crystal, symmetry, theory, field gradient Vzz (Si) [×10²¹ V/m²], field gradient's asymmetry (Si)
YNb2Si2, I4/mmm, r2SCAN, 1.03, 0.00